Simulation summary

compound, symmetry, case, functional, remark, A(⁷Li) principal value (smallest in magnitude) [MHz], intermediate-magnitude principal value of the ⁷Li hyperfine tensor [MHz], largest-magnitude principal value of the ⁷Li hyperfine tensor [MHz]
β-Ga2O3, C2/m, "Hf on Ga's site next to Li on Ga's site, charge +1, spin 1, on the Ga site with 4 O at a mean 1.84 Å and the Ga site with 6 O at a mean 2.00 Å, about C1 symmetry, nucleus: Li with 4 O at 1.82 to 1.94 Å, part of the defect, 1.94 Å from the atom with the most spin", HSE06, -, -0.71, -2.38, -6.35
MgO, Fm-3m, "B on Mg's site next to Li on Mg's site, charge +1, spin 1/2, about Cs symmetry, nucleus: Li with 6 O at 1.99 to 2.26 Å and 1 B at 2.44 Å, part of the defect, 3.85 Å from the atom with the most spin", HSE06, "HSE06, which gave the structure, may spread the hole too far", -0.54, -0.57, 0.79